First-principles data

MgAl2Se4 (P-42m) / DFT-PBEsol / volume 24.8 Å3/atom
Ga2H2IBr3 (P3m1) / rVV10 / E$_{f}$ -0.20 eV atom⁻¹
Si$_{5}$C (P3m1), biaxial ε$_{∥}$ = +0.8%, (0001) plane / MACE-MPA-0 (machine-learned potential) / lowest Γ-point phonon frequency excluding acoustic modes (imaginary reported as negative) 97.60 1/cm
Y$_{2}$NiMg (P4/mmm) / DFT-HSE06 (remark: doubtful: it includes the strain energy of another functional's geometry) / E$_{f}$ -0.24 eV atom⁻¹
MnMoN$_{2}$ (P6$_{3}$/mmc) / optPBE-vdW (remark: not the ground state) / mean density of states in a window of roughly ±0.2 eV centred on E$_{F}$ 0.255 states/eV per atom / DOS spin polarization near E$_{F}$ 23.80 % / largest local magnetic moment (spin contribution) 4.141 μ_B
Sc$_{2}$Al$_{3}$Ge (R$\bar{3}$m) / HISS (remark: without LO-TO splitting) / maximum zone-center phonon frequency (no LO-TO splitting) 460 1/cm
Cd$_{4}$AsPAt$_{2}$ (I$\bar{4}$) / DFT-PBEsol / volume 33.0 Å3/atom
Cd$_{3}$SeTe$_{2}$ (Immm) / DFT-HSE06 / computed E$_{g}$ 0.00 eV
WCr$_{2}$O$_{8}$ (P$\bar{3}$m1), in the unit cell of WMo$_{2}$O$_{8}$ / PBEsol+DMFT / max. long-lived d moment (PM state) 0.367 μ_B / maximum instantaneous local moment of a d shell 1.754 μ_B / mass enhancement m*/m 1.374
GeSi$_{7}$ (Cmm2) / DFT-PBEsol / volume 21.5 Å3/atom
MoRh$_{2}$Cu (Pmmm) / DFT-HSE06 / E$_{f}$ -0.16 eV atom⁻¹
HfZr$_{2}$C$_{3}$ (P3m1) / DFT-PBEsol / lowest Γ-point phonon frequency excluding acoustic modes (imaginary reported as negative) 70.27 1/cm
MgO (Cmc21) / DFT-r2SCAN / bulk modulus K 124 GPa [experimental value: MgO (periclase, Fm-3m): bulk modulus 162.2 GPa (adiabatic, ultrasonic)]
ZrGeO$_{4}$ (Cmmm), at p = 2 GPa / r²SCAN0 / computed lowest direct band-gap energy E$_{dir}$ 4.314 eV
Hf$_{3}$MoSSe$_{5}$Te$_{2}$ (Pm) / DFT (LDA) / mean density of states in a window of roughly ±0.4 eV centred on E$_{F}$ 0.472 states/eV per atom
ScSnSbTe$_{4}$ (R3m), uniaxial [0001] strain of +1% / r²SCAN+rVV10 / unit cell dimension a 4.261 Å / c-axis lattice parameter 42.15 Å / D$_{calc}$ 5.982 g/cm³ / mean nearest-neighbour distance 2.979 Å / minimum first-shell distance around Sc 2.882 Å / longest Sc bond length in the first coordination shell 3.042 Å
TiCu$_{2}$Zn (Fm$\bar{3}$m) / revTPSS / E$_{f}$ -0.18 eV atom⁻¹
LaYO$_{3}$ (P2$_{1}$/m) / DFT-r2SCAN / bulk modulus K 129 GPa
CaAgSb (P6$_{3}$mc) / SCAN+rVV10 / E$_{f}$ -0.78 eV atom⁻¹
MoW$_{2}$RuCN (Imm2) / SOGGA / volume 11.8 Å3/atom
Sn$_{3}$Ge$_{5}$ (R3m) / vdW-DF-C09 / computed E$_{g}$ 0.00 eV
Cu$_{2}$SnBr$_{6}$ (R$\bar{3}$), at p = 4 GPa / HSE06+D3 / volume 23.9 Å3/atom
Rb$_{3}$LuBrCl$_{5}$ (P1) / DFT-HSE06 / computed E$_{g}$ 5.99 eV
Cd$_{3}$HgS$_{2}$Te$_{2}$ (P3m1), uniaxial [0001] strain of -1% / DFT-PBEsol / strain energy per atom 0.535 meV per atom / axial stress under uniaxial loading (tensile positive) -0.581 GPa
Ba$_{6}$In$_{2}$ON (Fm$\bar{3}$m) / DFT-HSE06 / mean density of states in a window of roughly ±0.4 eV centred on E$_{F}$ 0.768 states/eV per atom / Voigt–Reuss–Hill shear modulus 11.36 GPa / VRH-averaged elastic modulus E 30.53 GPa / ω$_{max}$(Γ) of the simulation cell 272.8 1/cm / polycrystalline Poisson's ratio ν (Hill average) 0.344 / longitudinal acoustic velocity (polycrystalline average) 3.011 km/s
Eu$_{2}$Pd$_{3}$ (Immm) / HISS / mean density of states in a window of roughly ±0.2 eV centred on E$_{F}$ 0.249 states/eV per atom / DOS spin polarization near E$_{F}$ -2.97 % / largest local magnetic moment (spin contribution) 6.980 μ_B
Ba2MgSe3 (Immm) / DFT-PBEsol (remark: without LO-TO splitting) / maximum zone-center phonon frequency (no LO-TO splitting) 202 1/cm
GaAlB$_{2}$N$_{4}$ (Pm) / DFT (LDA) / volume 8.0 Å3/atom
Sr2IrH5 (I4mm), +3.6% uniaxial strain along [001], other dimensions held / DD-RSH-CAM / computed E$_{g}$ 1.60 eV
Cr$_{2}$MoFe (Fm$\bar{3}$m) / MACE-MPA-0 (machine-learned potential) (remark: not the ground state) / volume 13.0 Å3/atom
CaCd$_{2}$As$_{2}$ (I4/mmm) / MACE-MPA-0 (machine-learned potential) / E$_{f}$ -0.40 eV atom⁻¹
InGaAl2As2Sb2 (P2) / MACE-MPA-0 (machine-learned potential) / aggregate shear-wave velocity V$_{S}$ 2.320 km/s / Debye characteristic temperature from elastic data 253.8 K